Simulation summary

[PBEsol] hexagonal Mg₄AsBr₃Cl₂ (P6̄2m): static dielectric constant ε0 = 10.8
[PBEsol] trigonal PbSi₃C₄ (P3m1) (remark: doubtful): static dielectric constant ε0 = 12.8
[PBE] monoclinic HfGeO₄ (hafnium germanate) (P2/c): static dielectric constant ε0 = 14.6
[r2SCAN+D3(BJ)] orthorhombic BeIBr (Ima2): static dielectric constant ε0 = 4.3
[PBEsol] Na3S2O (P3): static dielectric constant ε0 = 7.5
[PBEsol] HfZrSnGeO8 (Pm): static dielectric constant ε0 = 20.4
[PBEsol] orthorhombic Cd₂ZnS₃ (Cmc2₁): static dielectric constant ε0 = 9.5
[LDA] hexagonal Li₂NaSb (P6₃mc) (remark: doubtful): static dielectric constant ε0 = 12.2
[PBE] Mg2Zn2SiGeO8 (Imm2): static dielectric constant ε0 = 10.9
[PBEsol] rhombohedral SnZrGeSi₃N₈ (R3m) (remark: doubtful): static dielectric constant ε0 = 26.6
[PBEsol] orthorhombic ordered GaP₀.₅As₀.₅ (Pmc2₁) (remark: doubtful): static dielectric constant ε0 = 13.6
[PBEsol] monoclinic ordered Hf₀.₂₅Zr₀.₂₅Ti₀.₅O₂ (Pm): static dielectric constant ε0 = 25.8
[PBEsol] NaLiTaNbO6 (R3): static dielectric constant ε0 = 47.9
[PBEsol] orthorhombic ordered Sr₁.₅Ca₀.₅ZnN₂ (Amm2) (remark: doubtful): static dielectric constant ε0 = 22.7
[PBE] Mg4SnPbO8 (F-43m) (remark: doubtful): static dielectric constant ε0 = 11.7
[PBEsol] t-hafnia: static dielectric constant ε0 = 62.6 [measured: HfO2 (phase not stated): static permittivity 25 (gate dielectric)]